DFT results

Q: What does DFT-r2SCAN give for Zn substituting for Nb in Ba2LaNbO6 [C2/m] (1 in 4)?
A: The a-axis lattice constant is 10.49 angstrom, the unit-cell parameter b is 6.077 angstrom, the lattice parameter c is 6.147 angstrom, the mean distance between the dopant and its 6 nearest neighbours is 2.029 angstrom and the lattice volume change on a per-atom basis is -1.230 %.

Task: estimate the DFT-HSE06 result for the (001) surface of Ba3GeO [Pnma] (3.7 Å film).
Answer: mean nearest-neighbor separation 2.712 angstrom, slab thickness between the outermost nuclei 2.226 angstrom and smallest interatomic separation 2.506 angstrom

Q: What does DFT-PBEsol give for a (110) slab of CoScZr₂ [Pnma] (slab thickness = 7.6 Å)?
A: The surface energy σ is 1.77 J/m2.

Task: estimate the DFT-PBEsol result for the point defect Pt(Cu)⁰ in Cu₄Pd₄Pt [I4/mmm] (27-atom simulation cell).
Answer: DOS within ~0.4 eV of EF 0.993 states/eV per atom

Task: estimate the DFT (LDA) result for the point defect B(Ge) in stannite CdCu₂GeS₄ (1/4 substitution).
Answer: theoretical largest energy gap near the Fermi level 0.792 eV and theoretical HOMO-LUMO energy gap ΔEHL 0.000 eV
Measurements on undoped CdCu2GeS4 (orthorhombic, Pmn21) find a band gap of 2.05 eV.

Task: estimate the DFT-PBEsol result for the point defect Pb(Al) (next to 4 Co and 4 Fe) in Al₄CoFe₃ [P4/mmm] (1/16 substitution).
Answer: a-axis lattice constant 2.866 angstrom, lattice parameter c 11.44 angstrom, mean distance between the dopant and its 8 nearest neighbours 2.561 angstrom and lattice volume change on a per-atom basis 2.616 %

Q: What does SevenNet-0+D3(BJ) (machine-learned potential) give for a neutral Hg vacancy (site 3 of 3) in CdHg3Zn3Te7 [R3m] (42-atom cell, from the pure elements)?
A: The formation energy is 0.65 eV.

Task: estimate the DFT-PBEsol result for the point defect Au(Cu) (11-fold site) in BaCu₈P₄ [P1̄] (1/16 substitution).
Answer: DOS within ~0.4 eV of EF 0.327 states/eV per atom

Q: What does DFT-HSE06 give for the (11-20) surface of ScPtNiGa [P-6m2] (10.4 Å film) (remark: doubtful: it includes the strain energy of another functional's geometry)?
A: The surface energy σ is 1.60 J/m2.

Task: estimate the SevenNet-l3i5 (machine-learned potential) result for the (110) surface of NbMo2 [I4/mmm] (13.4 Å film).
Answer: surface energy σ 2.29 J/m2

Task: estimate the N12 result for the point defect V(In)⁰ (site 1 of 2) in ordered Cs₀.₅K₀.₅InI₂ [P2/m] (32-atom simulation cell).
Answer: cell spin magnetic moment 0.932 Bohr magnetons and largest on-site spin moment 0.053 Bohr magnetons

Task: estimate the WC result for a (112̄0) slab of AlB₂ [P6/mmm] (slab thickness = 9.0 Å) (remark: doubtful: it includes the strain energy of another functional's geometry).
Answer: surface energy σ 2.26 J/m2